formula & method & remark & 0 K thermochemical limit for the reaction [eV] \\
\hline
the gas-phase dissociative electron attachment e⁻ + InF3(OMe2) → InF3⁻ + Me2O & B2GP-PLYP-D3(BJ)//ωB97X-D3(BJ) & not checked against measurements & -1.25 \\
H⁺ fragment ion production via e⁻ + CHBrI → CBrI + H⁺ + 2e⁻ in the gas phase & PBE0-D3(BJ)//ωB97X-D3(BJ) & not checked against measurements & 17.53 \\